First-principles data

* α-cristobalite SiO2(101) with 4.9 single silanols per nm², band of the Hf-S stretch of SH bonded to Hf (mixed with the torsion of SH bonded to Hf; one mode per cell) at the reacting site after the step O-HfBr3* + H2S → O-HfBr2(SH)* + HBr (earlier: HfBr4 binds at O-H and loses Br as HBr), 1.6 nm² cell: r2SCAN+rVV10 (remark: the product may have lower forms; less sure, as it couples to atoms that were held) participation of the named motion in the band 67 %